crystal	space group	system	theory	remark	result
Au2 Bi1	Fd3̄m	after r2SCAN structural relaxation	HSE06	-	ballistic conductance per area (across the (001) plane) 0.332 ×10¹⁵ S/m²; ballistic conductance per area (across the (110) plane) 0.346 ×10¹⁵ S/m²; ballistic conductance per area (across the (111) plane) 0.343 ×10¹⁵ S/m²
reaction Ti(N(CH3)2)* + H* → Ti* + HN(CH3)2* on Si-terminated TiSi(210) (axes b < c < a)	-	-	rev-vdW-DF2	this method puts whole depositions too far uphill	reaction energy (each species adsorbed separately) 0.57 eV
wurtzite BeO	P63mc	vacancy of Be next to a vacancy of O, in its lowest form at each charge	DD-r²SCAN	not checked against measurements	lowest principal value of the elastic dipole (positive if it expands the crystal) (charge -2, Fermi level at the valence band top) -3.7 eV; middle principal value of the elastic dipole (positive if it expands the crystal) (charge -2, Fermi level at the valence band top) 7.2 eV; highest principal value of the elastic dipole (positive if it expands the crystal) (charge -2, Fermi level at the valence band top) 7.2 eV
α-cristobalite SiO2(101) with 4.9 NH2 per nm²	-	reaction N-H* + AlMe2(OiPr) → N-AlMe(OiPr)* + CH4 (first ligand exchange), 1.63 nm² cell	transition-state theory on HSE06-D3(BJ)//r²SCAN+rVV10	r2SCAN+rVV10 missed its lab check on barriers; the surface is metastable, as it has a lower form	log10 of the rate constant of crossing the barrier in s⁻¹ (from the adsorbed state, 100 °C) -5.4; log10 of the rate constant of crossing the barrier in s⁻¹ (from the adsorbed state, 200 °C) -1.7; log10 of the rate constant of crossing the barrier in s⁻¹ (from the adsorbed state, 300 °C) 0.7; log10 of the rate constant of crossing the barrier in s⁻¹ (from the adsorbed state, 400 °C) 2.3
GaAs	F-43m	in tension along [210], other stresses relaxed	r2SCAN	-	transverse strain (perpendicular to the load and to [001], at 30% tensile strain) 0.4 %
Mo-terminated A15 Mo3Si(001) / 7 O atoms per nm² / Mo2Si-terminated A15 Mo3Si(001) junction	-	bottom layer named first, in-plane close-packed directions parallel	PBEsol + Landauer transport	the same calculation in r2SCAN missed its lab check on sharp joins of pure metals; an idealized interface; may not be converged	specific resistance 1.51 fΩ m²; mean electron reflection probability 54.6 %; Landauer conductance per area 0.3614 ×10¹⁵ S/m²
Y:HfO₂ (polar Pca2_1, 12.5% cation substitution, adjacent cation planes ⊥ a filled in sequence, compensating vacancies on 3.12% of O sites)	-	homogeneous switching, Pca2_1 → Pbcm → Pca2_1 with O crossing the cation planes, stress-free Hf₂₈Y₄O₆₂ cell	LDA	not checked against measurements	switching barrier 169.2 meV per formula unit; energy of the reversed state relative to the start, with the dopants left in place 36.7 meV per formula unit; spontaneous polarization (half the charge switched along c) 68.5 μC/cm²
aqueous cleavage of the Si-O bond of Si(OH)-O at a bridgehead of the cage Si(OSiH2O)3SiH (a cluster model of SiO2) by acid hydrolysis with H3O⁺	-	3 additional explicit water molecules, 1 M etchant, associative mechanism	ωB97M-V/C-PCM//B3LYP-D4	this method missed its lab check; probably too high, as the hydronium must stay beside the bond	Gibbs energy of the reactant complex relative to the separated reactants (25 °C) 49.2 kJ/mol; Gibbs energy of the first transition state relative to the separated reactants (Si-O forms and H transfer, 25 °C) 94.0 kJ/mol; Gibbs energy of the first intermediate relative to the separated reactants (adduct, 25 °C) 95.1 kJ/mol; Gibbs energy of the second transition state relative to the separated reactants (H transfer, 25 °C) 94.2 kJ/mol; Gibbs energy of the second intermediate relative to the separated reactants (adduct, 25 °C) 84.8 kJ/mol; Gibbs energy of the third transition state relative to the separated reactants (Si-O breaks and H transfer, 25 °C) 95.7 kJ/mol